Relaxed structures from a DFT study of interstitial Li at the Si core of the basal 90° Shockley partial in SiC (P63mc)

They can include metastable forms and reference structures, such as a clean host or a free molecule. Learned potentials proposed many of the starting structures, and made any amorphous part.

The defect in the dipole's cell (C448LiSi448, charge +3), relaxed in r2SCAN:
897
Lattice="19.5527 -20.1928 -1.5565 17.7566 20.1928 1.5522 0 0 12.3107" pbc="T T T"
C 8.888 -5.502 -0.064
C 17.58 -17.965 -0.011
Si 19.376 -17.338 -0.007
C 19.456 -15.449 -0.009
Si 15.944 -14.789 -0.009
Si 21.247 -14.822 -0.011
C 15.97 -12.904 -0.01
C 21.283 -12.921 -0.013
Si 14.208 -12.268 -0.011
Si 19.513 -12.287 -0.012
Si 24.854 -12.313 -0.02
C 14.204 -10.399 -0.012
C 19.52 -10.396 -0.012
C 24.865 -10.4 -0.015
Si 12.429 -9.785 -0.014
Si 17.742 -9.765 -0.011
Si 23.083 -9.761 -0.013
Si 28.433 -9.77 -0.017
C 12.411 -7.914 -0.019
C 17.719 -7.873 -0.011
C 23.075 -7.848 -0.011
C 28.442 -7.835 -0.011
Si 8.882 -7.349 -0.035
Si 14.17 -7.28 -0.013
Si 19.487 -7.244 -0.011
Si 24.856 -7.211 -0.012
Si 30.237 -7.22 -0.019
C 14.129 -5.404 -0.01
C 19.434 -5.352 -0.009
C 24.829 -5.292 -0.008
C 30.264 -5.297 -0.024
Si 10.643 -4.885 -0.02
Si 5.409 -4.81 -0.021
Si 15.872 -4.748 -0.008
Si 21.195 -4.714 -0.013
Si 32.086 -4.701 -0.012
Si 26.618 -4.643 0.02
C 10.651 -3.054 -0.009
C 5.489 -2.924 -0.019
C 15.773 -2.857 -0.001
C 21.08 -2.814 -0.018
C 32.168 -2.789 -0.017
Si 13.986 -2.253 0.002
Si 3.789 -2.237 0.011
Si 19.256 -2.2 -0.009
Si 24.643 -2.13 0.004
Si 30.391 -2.126 -0.034
C 13.785 -0.366 0.027
C 19.057 -0.314 -0.005
C 36.004 -0.306 -0.004
C 26.576 -2.696 0.075
C 4.053 -0.345 0.072
Si 5.934 0.245 0.123
Si 11.99 0.23 0.07
Si 27.18 0.544 0.373
Si 9.405 0.205 1.201
C 8.071 -3.026 1.361
Si 25.01 0.574 1.371
C 8.968 2.096 1.413
C 20.232 -17.98 1.535
C 22.12 -15.466 1.53
C 16.809 -15.431 1.529
Si 23.922 -14.851 1.522
Si 18.589 -14.804 1.528
C 13.328 -12.876 1.529
C 18.624 -12.912 1.527
C 23.953 -12.94 1.521
Si 16.859 -12.277 1.527
Si 22.179 -12.297 1.525
C 11.549 -10.407 1.526
C 16.859 -10.397 1.527
C 22.19 -10.396 1.526
C 27.54 -10.411 1.521
Si 9.772 -9.801 1.523
Si 15.084 -9.772 1.527
Si 20.407 -9.765 1.528
Si 25.76 -9.762 1.524
C 9.764 -7.94 1.511
C 15.062 -7.892 1.525
C 20.389 -7.864 1.529
C 25.762 -7.835 1.528
Si 11.528 -7.321 1.526
Si 16.822 -7.256 1.528
Si 22.162 -7.235 1.528
Si 27.549 -7.203 1.532
C 6.255 -5.454 1.515
C 11.508 -5.462 1.528
C 16.771 -5.371 1.531
C 22.114 -5.337 1.528
C 27.559 -5.271 1.542
Si 8.029 -4.874 1.456
Si 13.24 -4.785 1.529
Si 18.522 -4.728 1.53
Si 23.882 -4.699 1.524
Si 29.395 -4.683 1.53
C 2.887 -2.87 1.542
C 13.166 -2.895 1.541
C 18.411 -2.833 1.532
C 23.758 -2.797 1.517
C 29.482 -2.776 1.529
Si 6.372 -2.356 1.526
Si 11.394 -2.309 1.525
Si 16.605 -2.217 1.54
Si 21.917 -2.183 1.523
Si 33.121 -2.182 1.529
C 21.698 -0.296 1.523
C 33.358 -0.285 1.508
Si 19.885 0.331 1.536
Si 35.17 0.34 1.53
Si 29.937 0.403 1.536
C 14.383 2.178 1.549
C 19.725 2.221 1.54
C 24.911 2.401 1.549
Si 5.185 2.798 1.544
Si 10.753 2.757 1.515
Si 16.152 2.823 1.544
Si 21.462 2.872 1.537
Si 31.868 2.903 1.549
C 5.249 4.697 1.535
C 10.688 4.66 1.53
C 16.068 4.712 1.541
C 21.397 4.751 1.544
C 31.923 4.781 1.546
Si 7.058 5.307 1.508
Si 12.469 5.314 1.538
Si 17.835 5.357 1.541
Si 23.142 5.414 1.549
Si 28.428 5.471 1.549
C 7.077 7.229 1.526
C 12.444 7.226 1.54
C 17.799 7.251 1.542
C 23.119 7.286 1.546
C 28.426 7.327 1.543
Si 10.655 7.849 1.537
Si 16.012 7.869 1.542
Si 21.339 7.892 1.544
Si 26.651 7.925 1.548
C 10.658 9.77 1.54
C 16.007 9.765 1.543
C 21.328 9.767 1.542
C 26.643 9.78 1.538
Si 14.229 10.398 1.543
Si 19.557 10.397 1.543
Si 24.866 10.388 1.54
C 14.251 12.308 1.545
C 19.571 12.288 1.544
C 24.865 12.253 1.535
Si 16.041 12.926 1.546
Si 21.347 12.9 1.542
C 16.095 14.824 1.549
C 21.388 14.782 1.543
Si 17.893 15.448 1.549
Si 27.71 -2.169 1.555
C 11.155 -0.42 1.592
C 1.341 -0.318 1.552
C 16.394 -0.331 1.558
Si 3.154 0.305 1.568
Si 14.568 0.286 1.582
C 3.352 2.194 1.552
C 30.087 2.29 1.564
Si 26.667 3.007 1.603
C 26.666 4.851 1.574
C 18.003 17.347 1.556
Si 16.256 17.99 1.553
C 6.744 -0.521 1.759
C 28.149 -0.247 1.755
C 8.275 -0.525 2.471
Li 26.367 -0.721 2.813
Si 8.807 -2.355 2.905
Si 8.882 -7.336 3.045
C 8.877 -5.477 3.019
Si 10.617 -4.829 3.049
Si 24.594 -2.191 3.048
C 24.408 -0.252 2.996
C 30.818 -0.252 3.024
Si 22.531 0.365 3.047
Si 7.944 2.72 2.971
C 7.954 4.642 3.025
C 17.577 -17.964 3.069
Si 19.373 -17.337 3.071
C 19.454 -15.447 3.068
Si 15.958 -14.773 3.069
Si 21.245 -14.821 3.067
C 15.978 -12.894 3.068
C 21.282 -12.921 3.065
Si 14.212 -12.269 3.07
Si 19.512 -12.287 3.067
Si 24.856 -12.315 3.057
C 14.207 -10.401 3.067
C 19.519 -10.397 3.067
C 24.866 -10.401 3.063
Si 12.432 -9.789 3.065
Si 17.741 -9.766 3.067
Si 23.083 -9.762 3.065
Si 28.433 -9.769 3.063
C 12.417 -7.924 3.059
C 17.718 -7.874 3.067
C 23.075 -7.848 3.066
C 28.442 -7.834 3.072
Si 14.172 -7.281 3.063
Si 19.485 -7.245 3.068
Si 24.856 -7.212 3.066
Si 30.237 -7.22 3.075
C 14.132 -5.405 3.064
C 19.432 -5.354 3.069
C 24.828 -5.29 3.066
C 30.265 -5.296 3.084
Si 5.409 -4.816 3.064
Si 15.871 -4.746 3.07
Si 21.193 -4.717 3.068
Si 32.093 -4.707 3.075
Si 26.618 -4.644 3.069
C 5.494 -2.938 3.073
C 10.573 -2.935 3.055
C 15.769 -2.853 3.077
C 21.078 -2.818 3.068
C 32.185 -2.805 3.081
C 26.573 -2.695 3.065
Si 3.784 -2.247 3.081
Si 13.977 -2.247 3.084
Si 19.255 -2.202 3.073
Si 30.423 -2.124 3.075
C 13.7 -0.365 3.139
C 3.969 -0.349 3.112
C 19.053 -0.316 3.072
C 36 -0.304 3.078
Si 5.766 0.243 3.147
Si 0.508 0.323 3.095
Si 17.244 0.313 3.085
Si 32.579 0.368 3.058
C 6.067 2.132 3.068
C 11.663 2.12 3.086
C 17.072 2.204 3.081
C 22.355 2.246 3.079
C 32.715 2.257 3.081
Si 2.491 2.833 3.094
Si 13.453 2.783 3.089
Si 18.822 2.847 3.077
Si 24.06 2.947 3.1
Si 34.496 2.877 3.079
Si 29.3 3.03 3.095
C 13.377 4.681 3.08
C 18.742 4.731 3.08
C 24.03 4.807 3.099
C 29.307 4.866 3.085
Si 9.759 5.277 3.064
Si 15.156 5.335 3.081
Si 20.497 5.378 3.081
Si 25.78 5.458 3.106
Si 31.08 5.451 3.084
C 9.758 7.207 3.074
C 15.122 7.238 3.081
C 20.464 7.264 3.082
C 25.77 7.316 3.09
Si 7.978 7.858 3.068
Si 13.333 7.857 3.081
Si 18.681 7.88 3.081
Si 23.992 7.911 3.085
Si 29.312 7.928 3.083
C 13.332 9.766 3.082
C 18.672 9.766 3.081
C 23.983 9.773 3.08
Si 11.554 10.411 3.08
Si 16.898 10.398 3.082
Si 22.21 10.394 3.081
C 11.569 12.339 3.084
C 16.918 12.297 3.084
C 22.216 12.273 3.08
Si 13.368 12.943 3.084
Si 18.7 12.917 3.084
Si 23.989 12.872 3.073
C 13.412 14.849 3.085
C 18.753 14.809 3.087
Si 20.54 15.428 3.084
Si 15.225 15.461 3.088
C 15.328 17.364 3.09
Si 18.911 17.978 3.096
Si 11.819 0.221 3.187
C 27.545 2.405 3.154
Si 27.977 0.651 3.503
Si 8.34 0.215 4.293
C 8.056 -3.005 4.495
Si 30.043 0.556 4.506
C 8.795 2.082 4.502
C 20.229 -17.978 4.61
Si 22.041 -17.357 4.612
C 22.119 -15.464 4.604
C 16.807 -15.433 4.608
Si 18.589 -14.806 4.608
Si 23.921 -14.849 4.597
C 13.323 -12.886 4.608
C 18.623 -12.912 4.607
C 23.953 -12.939 4.597
Si 16.859 -12.277 4.608
Si 22.179 -12.297 4.602
C 11.549 -10.407 4.604
C 16.859 -10.396 4.607
C 22.19 -10.396 4.604
C 27.538 -10.412 4.598
Si 9.773 -9.802 4.599
Si 15.084 -9.771 4.606
Si 20.408 -9.764 4.605
Si 25.76 -9.761 4.602
C 9.765 -7.942 4.584
C 15.061 -7.889 4.604
C 20.39 -7.863 4.606
C 25.76 -7.833 4.606
Si 11.527 -7.319 4.589
Si 16.822 -7.256 4.606
Si 22.165 -7.233 4.606
Si 27.544 -7.192 4.61
C 6.256 -5.46 4.597
C 11.506 -5.456 4.581
C 16.77 -5.371 4.608
C 22.12 -5.332 4.607
C 27.534 -5.245 4.62
Si 8.02 -4.865 4.556
Si 13.246 -4.796 4.603
Si 18.522 -4.729 4.609
Si 23.893 -4.693 4.611
Si 29.343 -4.625 4.608
C 2.889 -2.864 4.622
C 13.18 -2.917 4.612
C 18.41 -2.835 4.612
C 23.791 -2.782 4.613
C 29.342 -2.636 4.605
Si 11.413 -2.363 4.625
Si 6.376 -2.296 4.609
Si 16.607 -2.218 4.616
Si 21.929 -2.182 4.607
Si 33.133 -2.181 4.612
C 1.355 -0.318 4.644
C 16.407 -0.331 4.623
C 21.704 -0.297 4.583
C 33.362 -0.285 4.611
Si 14.593 0.288 4.639
Si 19.885 0.331 4.604
Si 35.168 0.341 4.619
Si 25.094 0.419 4.612
C 3.366 2.189 4.636
C 14.399 2.18 4.622
C 19.722 2.22 4.616
C 24.959 2.296 4.627
C 30.158 2.402 4.627
Si 10.684 2.685 4.598
Si 5.205 2.783 4.628
Si 16.159 2.826 4.62
Si 21.457 2.872 4.617
Si 31.912 2.953 4.622
C 10.655 4.619 4.609
C 5.256 4.687 4.615
C 16.072 4.714 4.619
C 21.394 4.752 4.62
C 26.663 4.844 4.649
C 31.947 4.815 4.621
Si 7.065 5.293 4.587
Si 12.452 5.294 4.615
Si 17.838 5.358 4.619
Si 23.136 5.425 4.627
Si 28.428 5.462 4.633
C 7.08 7.221 4.604
C 12.436 7.215 4.617
C 17.8 7.252 4.62
C 23.115 7.293 4.624
C 28.426 7.322 4.624
Si 10.653 7.85 4.614
Si 16.013 7.87 4.619
Si 21.337 7.895 4.622
Si 26.651 7.924 4.626
C 10.658 9.771 4.618
C 16.007 9.765 4.62
C 21.327 9.769 4.62
C 26.643 9.779 4.616
Si 14.23 10.4 4.62
Si 19.556 10.398 4.621
Si 24.867 10.39 4.617
C 14.251 12.31 4.622
C 19.57 12.288 4.622
C 24.866 12.258 4.612
Si 16.041 12.926 4.623
Si 21.346 12.899 4.62
C 16.095 14.824 4.626
C 21.387 14.781 4.622
Si 17.893 15.449 4.627
C 18.003 17.349 4.634
Si 16.255 17.991 4.632
Si 27.414 -2.099 4.681
C 6.592 -0.401 4.688
Si 3.181 0.3 4.669
Si 26.668 2.998 4.675
C 11.024 -0.533 4.836
C 26.904 -0.224 4.753
C 9.482 -0.553 5.512
Si 8.973 -2.384 5.97
C 17.578 -17.965 6.147
Si 19.376 -17.338 6.15
C 19.455 -15.449 6.147
Si 15.944 -14.789 6.146
Si 21.247 -14.822 6.145
C 15.97 -12.904 6.145
C 21.283 -12.921 6.143
Si 14.207 -12.269 6.145
Si 19.513 -12.287 6.144
Si 24.854 -12.313 6.135
C 14.204 -10.4 6.144
C 19.52 -10.396 6.144
C 24.865 -10.4 6.14
Si 12.429 -9.785 6.142
Si 17.742 -9.765 6.145
Si 23.083 -9.761 6.143
Si 28.433 -9.769 6.138
C 12.411 -7.914 6.136
C 17.719 -7.873 6.145
C 23.075 -7.847 6.145
C 28.442 -7.834 6.144
Si 8.882 -7.349 6.12
Si 14.17 -7.28 6.143
Si 19.487 -7.244 6.146
Si 24.856 -7.211 6.146
Si 30.236 -7.217 6.137
C 8.888 -5.502 6.092
C 14.129 -5.404 6.146
C 19.434 -5.353 6.147
C 30.261 -5.292 6.133
Si 10.643 -4.885 6.136
Si 5.409 -4.81 6.134
Si 15.872 -4.748 6.148
Si 21.195 -4.714 6.147
Si 32.085 -4.7 6.143
C 10.651 -3.054 6.146
C 5.489 -2.924 6.137
C 21.081 -2.815 6.146
C 32.164 -2.788 6.14
Si 30.385 -2.121 6.131
C 24.257 -0.264 6.107
C 30.659 -0.224 6.091
Si 22.485 0.359 6.135
Si 32.52 0.377 6.132
C 11.689 2.122 6.141
Si 7.955 2.723 6.09
C 7.958 4.645 6.125
Si 9.76 5.281 6.144
Si 7.978 7.858 6.146
C 24.829 -5.291 6.151
Si 26.616 -4.636 6.182
C 15.773 -2.857 6.155
C 26.565 -2.687 6.236
Si 13.986 -2.253 6.158
Si 3.789 -2.237 6.167
Si 19.257 -2.201 6.15
Si 24.645 -2.132 6.168
C 13.785 -0.366 6.182
C 4.052 -0.345 6.227
C 19.058 -0.314 6.152
C 36.002 -0.305 6.157
Si 11.99 0.23 6.226
Si 0.501 0.326 6.172
Si 17.237 0.312 6.165
C 6.098 2.141 6.184
C 17.069 2.204 6.162
C 22.35 2.247 6.152
C 32.705 2.258 6.16
C 27.52 2.356 6.218
Si 13.465 2.795 6.152
Si 18.821 2.844 6.158
Si 24.061 2.946 6.153
Si 34.492 2.874 6.161
Si 29.279 2.964 6.177
C 13.382 4.688 6.155
C 18.741 4.729 6.158
C 24.03 4.805 6.16
C 29.295 4.825 6.169
Si 15.159 5.338 6.156
Si 20.497 5.377 6.16
Si 31.069 5.436 6.161
Si 25.78 5.456 6.181
C 9.759 7.209 6.151
C 15.124 7.24 6.157
C 20.463 7.263 6.16
C 25.77 7.314 6.168
Si 13.334 7.856 6.155
Si 18.681 7.88 6.16
Si 23.992 7.911 6.163
Si 29.312 7.929 6.161
C 13.334 9.764 6.157
C 18.672 9.766 6.16
C 23.983 9.773 6.157
Si 11.556 10.407 6.158
Si 16.898 10.398 6.16
Si 22.21 10.394 6.158
C 11.575 12.328 6.162
C 16.918 12.298 6.162
C 22.216 12.272 6.158
Si 13.371 12.941 6.163
Si 18.7 12.918 6.162
Si 23.99 12.869 6.153
C 13.418 14.845 6.167
C 18.753 14.81 6.164
Si 20.54 15.43 6.163
Si 15.228 15.46 6.166
C 15.335 17.362 6.171
Si 18.912 17.979 6.176
Si 5.934 0.245 6.279
Si 27.187 0.551 6.494
Si 9.405 0.205 7.356
C 8.071 -3.026 7.517
Si 8.029 -4.874 7.612
Si 25.058 0.54 7.58
C 8.968 2.096 7.568
C 20.231 -17.98 7.691
C 22.12 -15.466 7.685
C 16.805 -15.432 7.685
Si 23.922 -14.851 7.677
Si 18.588 -14.805 7.684
C 13.325 -12.883 7.685
C 18.622 -12.912 7.683
C 23.953 -12.94 7.676
Si 16.857 -12.278 7.683
Si 22.179 -12.297 7.681
C 11.549 -10.408 7.682
C 16.859 -10.398 7.683
C 22.19 -10.396 7.682
C 27.54 -10.411 7.676
Si 9.772 -9.802 7.679
Si 15.084 -9.773 7.683
Si 20.408 -9.764 7.683
Si 25.76 -9.762 7.679
C 9.764 -7.94 7.666
C 15.062 -7.892 7.681
C 20.39 -7.863 7.684
C 25.762 -7.835 7.683
Si 11.528 -7.321 7.681
Si 16.822 -7.256 7.684
Si 22.165 -7.232 7.684
Si 27.548 -7.2 7.687
C 6.255 -5.454 7.671
C 11.508 -5.462 7.684
C 16.771 -5.371 7.686
C 22.118 -5.333 7.685
C 27.556 -5.272 7.697
Si 13.24 -4.785 7.684
Si 18.522 -4.728 7.686
Si 23.888 -4.686 7.688
Si 29.384 -4.67 7.686
C 2.887 -2.87 7.697
C 13.166 -2.895 7.696
C 18.41 -2.834 7.689
C 23.779 -2.784 7.688
C 29.452 -2.763 7.686
Si 6.372 -2.356 7.681
Si 11.394 -2.309 7.68
Si 16.605 -2.217 7.696
Si 21.933 -2.182 7.687
Si 33.116 -2.183 7.686
C 11.155 -0.42 7.747
C 1.341 -0.318 7.709
C 16.393 -0.331 7.713
C 21.699 -0.296 7.683
C 33.346 -0.285 7.672
Si 3.154 0.305 7.724
Si 14.568 0.285 7.737
Si 19.887 0.33 7.693
Si 35.167 0.342 7.691
Si 29.934 0.409 7.666
C 3.352 2.194 7.707
C 14.383 2.178 7.705
C 19.726 2.221 7.695
C 30.087 2.29 7.713
C 24.918 2.381 7.705
Si 5.185 2.798 7.7
Si 10.753 2.757 7.67
Si 16.151 2.823 7.7
Si 21.463 2.872 7.694
Si 31.866 2.904 7.699
C 5.249 4.697 7.691
C 10.688 4.66 7.685
C 16.068 4.712 7.697
C 21.397 4.751 7.699
C 26.667 4.847 7.727
C 31.922 4.781 7.7
Si 7.058 5.307 7.663
Si 12.469 5.314 7.694
Si 17.835 5.357 7.697
Si 23.142 5.412 7.706
Si 28.428 5.467 7.704
C 7.077 7.229 7.681
C 12.444 7.226 7.695
C 17.798 7.251 7.698
C 23.119 7.285 7.702
C 28.426 7.324 7.699
Si 10.655 7.85 7.692
Si 16.012 7.869 7.698
Si 21.339 7.892 7.699
Si 26.651 7.924 7.704
C 10.658 9.77 7.696
C 16.007 9.765 7.699
C 21.329 9.767 7.697
C 26.644 9.78 7.694
Si 14.229 10.398 7.698
Si 19.557 10.397 7.698
Si 24.867 10.388 7.695
C 14.251 12.308 7.702
C 19.571 12.288 7.7
C 24.865 12.253 7.69
Si 16.041 12.926 7.702
Si 21.347 12.9 7.697
C 16.095 14.823 7.705
C 21.388 14.782 7.698
Si 17.893 15.448 7.705
C 18.002 17.347 7.712
Si 16.255 17.991 7.71
Si 27.658 -2.113 7.752
Si 26.665 3.005 7.75
C 6.744 -0.521 7.914
C 28.157 -0.245 7.851
C 8.275 -0.525 8.626
Si 8.807 -2.355 9.06
Si 7.944 2.72 9.126
C 17.573 -17.965 9.224
Si 19.372 -17.337 9.226
C 19.452 -15.448 9.223
Si 15.952 -14.778 9.225
Si 21.244 -14.821 9.222
C 15.975 -12.898 9.223
C 21.282 -12.921 9.22
Si 14.209 -12.272 9.225
Si 19.512 -12.287 9.222
Si 24.856 -12.315 9.213
C 14.206 -10.403 9.222
C 19.519 -10.396 9.222
C 24.866 -10.401 9.218
Si 12.432 -9.79 9.22
Si 17.741 -9.766 9.222
Si 23.084 -9.761 9.22
Si 28.433 -9.769 9.218
C 12.417 -7.925 9.214
C 17.719 -7.874 9.223
C 23.076 -7.847 9.222
C 28.442 -7.835 9.226
Si 8.882 -7.336 9.2
Si 14.172 -7.281 9.218
Si 19.486 -7.244 9.223
Si 24.857 -7.209 9.222
Si 30.235 -7.218 9.228
C 8.877 -5.477 9.174
C 14.131 -5.405 9.219
C 19.434 -5.353 9.225
C 24.832 -5.292 9.222
C 30.262 -5.293 9.237
Si 5.409 -4.816 9.22
Si 10.617 -4.829 9.204
Si 15.871 -4.746 9.225
Si 21.195 -4.714 9.223
Si 32.088 -4.706 9.229
Si 26.62 -4.636 9.225
C 5.495 -2.938 9.228
C 10.573 -2.935 9.211
C 15.768 -2.853 9.232
C 21.081 -2.818 9.223
C 32.176 -2.8 9.235
C 26.575 -2.691 9.225
Si 3.784 -2.247 9.237
Si 13.976 -2.247 9.24
Si 19.258 -2.202 9.228
Si 24.682 -2.133 9.197
Si 30.403 -2.134 9.227
C 19.049 -0.316 9.226
C 30.773 -0.254 9.181
C 35.997 -0.304 9.235
C 24.415 -0.244 9.156
Si 17.243 0.312 9.239
Si 22.54 0.365 9.204
Si 32.562 0.377 9.219
C 6.068 2.132 9.223
C 11.662 2.12 9.241
C 17.071 2.204 9.236
C 22.357 2.248 9.234
C 32.705 2.258 9.237
Si 2.491 2.833 9.249
Si 13.452 2.783 9.244
Si 18.821 2.847 9.232
Si 34.491 2.878 9.236
Si 29.282 3.003 9.245
C 7.954 4.642 9.181
C 13.377 4.681 9.235
C 18.741 4.731 9.235
C 29.299 4.847 9.24
Si 9.759 5.277 9.22
Si 15.156 5.335 9.237
Si 20.496 5.379 9.236
Si 31.072 5.441 9.239
C 9.758 7.207 9.229
C 15.122 7.238 9.236
C 20.463 7.264 9.237
C 25.771 7.312 9.246
Si 7.978 7.858 9.224
Si 13.333 7.857 9.236
Si 18.681 7.88 9.236
Si 23.993 7.91 9.24
Si 29.311 7.926 9.239
C 13.332 9.766 9.237
C 18.672 9.766 9.237
C 23.983 9.773 9.235
Si 11.554 10.412 9.235
Si 16.898 10.398 9.237
Si 22.21 10.394 9.236
C 11.569 12.34 9.239
C 16.919 12.297 9.239
C 22.216 12.272 9.235
Si 13.368 12.944 9.239
Si 18.7 12.917 9.239
Si 23.99 12.871 9.229
C 18.753 14.809 9.242
C 13.411 14.85 9.241
Si 20.54 15.428 9.24
Si 15.224 15.462 9.243
C 15.325 17.366 9.246
C 13.699 -0.365 9.294
C 3.97 -0.349 9.267
Si 5.767 0.243 9.302
Si 11.819 0.221 9.342
Si 0.508 0.323 9.252
C 27.526 2.371 9.301
Si 24.066 2.939 9.255
C 24.032 4.802 9.254
Si 25.781 5.452 9.262
Si 18.911 17.978 9.251
Si 27.847 0.573 9.564
Si 8.34 0.215 10.448
C 9.765 -7.942 10.739
Si 11.527 -7.319 10.744
C 11.506 -5.456 10.737
Si 8.02 -4.865 10.711
C 8.056 -3.005 10.65
C 21.694 -0.296 10.732
Si 25.114 0.401 10.74
Si 30.001 0.543 10.669
C 8.796 2.082 10.658
Si 7.065 5.293 10.743
C 20.229 -17.978 10.764
Si 22.041 -17.357 10.767
C 22.119 -15.464 10.759
C 16.805 -15.434 10.763
Si 18.588 -14.806 10.764
Si 23.921 -14.849 10.752
C 13.322 -12.888 10.764
C 18.622 -12.913 10.761
C 23.953 -12.939 10.752
Si 16.858 -12.278 10.763
Si 22.179 -12.297 10.757
C 11.549 -10.408 10.759
C 16.859 -10.397 10.762
C 22.19 -10.396 10.759
C 27.539 -10.412 10.753
Si 9.773 -9.803 10.754
Si 15.084 -9.771 10.76
Si 20.408 -9.763 10.76
Si 25.76 -9.762 10.757
C 15.061 -7.89 10.759
C 20.392 -7.861 10.761
C 25.76 -7.834 10.761
Si 16.822 -7.256 10.761
Si 22.167 -7.229 10.761
Si 27.544 -7.194 10.764
C 6.256 -5.46 10.752
C 16.77 -5.371 10.763
C 22.125 -5.327 10.761
C 27.535 -5.252 10.775
Si 13.246 -4.796 10.758
Si 18.522 -4.729 10.763
Si 23.9 -4.68 10.758
Si 29.34 -4.626 10.763
C 2.89 -2.864 10.777
C 13.18 -2.917 10.768
C 18.409 -2.835 10.765
C 23.813 -2.77 10.752
C 29.338 -2.64 10.762
Si 11.413 -2.363 10.781
Si 6.376 -2.297 10.764
Si 16.606 -2.218 10.77
Si 21.943 -2.18 10.755
Si 33.129 -2.182 10.764
Si 27.397 -2.086 10.812
C 6.593 -0.401 10.844
C 1.357 -0.318 10.798
C 16.406 -0.331 10.778
C 33.348 -0.286 10.764
Si 3.182 0.3 10.824
Si 14.593 0.288 10.795
Si 19.883 0.33 10.755
Si 35.164 0.341 10.774
C 3.367 2.189 10.791
C 14.398 2.18 10.778
C 19.721 2.22 10.77
C 24.959 2.288 10.785
C 30.131 2.381 10.783
Si 10.684 2.685 10.754
Si 5.205 2.783 10.784
Si 16.159 2.826 10.775
Si 21.457 2.873 10.769
Si 31.896 2.943 10.78
Si 26.666 2.982 10.832
C 10.655 4.619 10.765
C 5.256 4.687 10.771
C 16.072 4.714 10.774
C 21.394 4.753 10.775
C 26.664 4.833 10.805
C 31.937 4.806 10.778
Si 12.452 5.294 10.771
Si 17.838 5.358 10.774
Si 23.136 5.425 10.779
Si 28.427 5.455 10.789
C 7.08 7.221 10.759
C 12.436 7.215 10.772
C 17.8 7.252 10.775
C 23.115 7.293 10.778
C 28.426 7.316 10.779
Si 10.653 7.85 10.769
Si 16.013 7.87 10.775
Si 21.337 7.895 10.776
Si 26.652 7.921 10.781
C 10.658 9.77 10.773
C 16.007 9.765 10.776
C 21.327 9.769 10.775
C 26.643 9.777 10.771
Si 14.23 10.4 10.775
Si 19.556 10.398 10.776
Si 24.868 10.389 10.772
C 14.251 12.31 10.777
C 19.57 12.288 10.777
C 24.866 12.257 10.767
Si 16.041 12.927 10.778
Si 21.346 12.899 10.775
C 16.095 14.825 10.78
C 21.388 14.78 10.777
Si 17.893 15.449 10.782
C 18.002 17.35 10.789
Si 16.253 17.991 10.787
C 26.914 -0.236 10.937
C 11.024 -0.533 10.991
C 9.482 -0.553 11.668
Si 8.973 -2.384 12.125
C 24.241 -0.264 12.239
Si 7.955 2.723 12.246
C 30.637 -0.227 12.251
Si 0.502 0.325 12.324
Si 17.236 0.312 12.32
Si 22.476 0.359 12.274
Si 32.514 0.377 12.291
C 6.099 2.141 12.339
C 11.689 2.122 12.297
C 17.069 2.204 12.316
C 22.347 2.248 12.305
C 32.698 2.256 12.314
Si 13.465 2.795 12.308
Si 18.821 2.844 12.312
Si 34.489 2.874 12.317
Si 24.057 2.953 12.301
Si 29.27 2.957 12.341
C 7.958 4.645 12.28
C 13.382 4.688 12.31
C 18.741 4.729 12.313
C 24.028 4.81 12.312
C 29.293 4.82 12.327
Si 9.76 5.281 12.299
Si 15.159 5.338 12.311
Si 20.497 5.377 12.314
Si 31.066 5.432 12.319
Si 25.781 5.453 12.335
C 9.759 7.209 12.307
C 15.124 7.24 12.313
C 20.464 7.263 12.315
C 25.77 7.313 12.322
Si 7.978 7.858 12.301
Si 13.334 7.856 12.31
Si 18.681 7.88 12.315
Si 23.992 7.91 12.317
Si 29.311 7.927 12.315
C 13.334 9.764 12.312
C 18.672 9.766 12.315
C 23.983 9.772 12.312
Si 11.556 10.407 12.312
Si 16.898 10.398 12.315
Si 22.21 10.393 12.313
C 11.575 12.328 12.316
C 16.918 12.298 12.317
C 22.216 12.272 12.313
Si 13.37 12.941 12.318
Si 18.7 12.918 12.317
Si 23.99 12.869 12.308
C 13.417 14.846 12.321
C 18.753 14.81 12.319
Si 20.54 15.43 12.318
Si 15.227 15.461 12.321
C 15.332 17.364 12.325
Si 18.913 17.979 12.331
C 27.514 2.349 12.387
